{"compound": "In2SbAs", "space_group": "P-4m2", "system": "-0.5% uniaxial strain along [110]", "method": "LDA", "volume [Å³ per atom]": 31}